Simulation summary

acetylacetone (enol) adsorbed on α-cristobalite SiO2(101) with 4.9 Si-CH3 per nm², coverage 0.61 per nm², reacted: C6H11O2 (with CH3 from the surface, on Si), 1 O-H bond opened and 1 O-H bond formed; RPBE-D3//r²SCAN+rVV10 (remark: not checked against measurements; other products may be lower); E_ads for reactive adsorption from the gas phase (negative if exothermic): -0.46 eV
BuPO3H2 adsorbed on Si(100)-(2×1), with one Cl on each dimer atom, coverage 0.42 per nm², reacted: 1 of its O on 1 Si, Cl came loose from the slab, and in the surface 1 Si-Cl bond opened; RPBE-D3//r²SCAN+rVV10 (remark: not checked against measurements; other products may be lower); E_ads for reactive adsorption from the gas phase (negative if exothermic): -0.39 eV
HCl on clean monoclinic HfO2(001), coverage 0.95 per nm², reacted: split into Cl (on Hf) and H (on O), 1 Cl-H bond opened; RPBE-D3//r²SCAN+rVV10 (remark: not checked against measurements; the surface is metastable, as it has a lower form); E_ads for reactive adsorption from the gas phase (negative if exothermic): -2.48 eV
clean NiSi(010) with adsorbed TaF5, face indexed in Pnma with b the shortest axis, coverage 0.89 per nm², reacted: split into TaF4 (on Si) and F (on Si), 1 Ta-F bond opened; vdW-DF2 (remark: not checked against measurements; the thin slab distorts; counts from the monomer, though the vapour can be largely dimers; other products may be lower); E_ads for reactive adsorption from the gas phase (negative if exothermic): -2.17 eV
BCl3 adsorbed on bare β-Si3N4(0001), coverage 0.67 per nm², reacted: split into BCl2 (on N and Si) and Cl (on Si), 1 B-Cl bond opened; rev-vdW-DF2//r²SCAN+rVV10 (remark: not checked against measurements; the surface is metastable, as it has a lower form; other products may be lower); E_ads for reactive adsorption from the gas phase (negative if exothermic): -4.03 eV
HF adsorbed on hydroxylated wurtzite ZnO(10-10), with 3.0 terminal OH, 3.0 bridging OH and 3.0 H2O per nm², coverage 0.75 per nm², reacted: split into F (unbound) and H (on O), 1 F-H bond opened; r²SCAN+rVV10 (remark: not checked against measurements; other products may be lower); E_ads for reactive adsorption from the gas phase (negative if exothermic): -0.97 eV
XeF2 adsorbed on 4H-SiC(0001), with one H on each top Si atom, coverage 1.02 per nm², reacted: split into Xe (unbound), HF (with H from the surface, unbound) and F (on Si), 2 Xe-F bonds opened; RPBE-D3//r²SCAN+rVV10 (remark: not checked against measurements; other products may be lower); E_ads for reactive adsorption from the gas phase (negative if exothermic): -5.56 eV
hexafluorobutadiene adsorbed on bare TiN(100), coverage 0.86 per nm², reacted: split into C4F5 (on Ti) and F (on Ti), 1 C-F bond opened; r²SCAN+rVV10 (remark: this method missed its lab check; other products may be lower); E_ads for reactive adsorption from the gas phase (negative if exothermic): -4.10 eV
SiH2 precursor or reactant on an unpassivated α-Al2O3(0001) surface, coverage 0.73 per nm², reacted: split into Si (on O) and 2 × H (on Al), 2 Si-H bonds opened; ωB97M-V//r²SCAN+rVV10 (remark: not checked against measurements; other products may be lower); E_ads for reactive adsorption from the gas phase (negative if exothermic): -3.55 eV